{"formula": "gallium(III) nitride", "case": "beryllium-iron pair (Beᵢ–Fe_Ga), charge +2, spin 5/2, about Cs symmetry, nucleus: Ga with 4 N at 1.94 to 1.96 Å, 3.22 Å from the atom with the most spin, mean of 2 alike", "xc": "HSE06 hybrid DFT", "remark": "the isotropic part lacks core polarization", "A_iso(⁶⁹Ga) [MHz]": 5.02, "anisotropic part (A∥ − a_iso)/2 of the ⁶⁹Ga hyperfine interaction [MHz]": 1.04}
{"formula": "monoclinic gallia", "case": "zinc-aluminum pair (Zn_Ga–Al_Ga), charge 0, spin 1/2, on the Ga site with 4 O at a mean 1.84 Å and the Ga site with 6 O at a mean 2.00 Å, about C1 symmetry, nucleus: Ga with 4 O at 1.83 to 1.87 Å, 3.26 Å from the atom with the most spin", "xc": "r2SCAN on HSE06 geometries", "remark": "the isotropic part lacks core polarization; in a test radical the isotropic part was over 25% off the all-electron value", "A_iso(⁶⁹Ga) [MHz]": -29.2, "anisotropic part (A∥ − a_iso)/2 of the ⁶⁹Ga hyperfine interaction [MHz]": 0.73}
{"formula": "zinc-blende GaAs", "sg": "F-43m", "case": "Ga on As's site next to O on As's site, charge 0, spin 1/2, about C1 symmetry, nucleus: Ga with 4 Ga at 2.37 to 2.50 Å, part of the defect and with the most spin", "xc": "DD-PBE0 on HSE06 geometries", "remark": "the isotropic part lacks core polarization", "A_iso(⁶⁹Ga) [MHz]": -37.0, "anisotropic part (A∥ − a_iso)/2 of the ⁶⁹Ga hyperfine interaction [MHz]": 71.3}
{"formula": "gallium(III) phosphide", "case": "hydrogen-oxygen pair (Hᵢ–O_P), charge +1, spin 1/2, about Cs symmetry, nucleus: Ga with 1 H at 2.19 Å and 3 P at 2.33 to 2.34 Å, with the most spin", "xc": "r2SCAN on HSE06 geometries", "remark": "this charge is never the stable one; the isotropic part lacks core polarization; in a test radical the isotropic part was over 25% off the all-electron value", "A_iso(⁶⁹Ga) [MHz]": 718, "anisotropic part (A∥ − a_iso)/2 of the ⁶⁹Ga hyperfine interaction [MHz]": 101}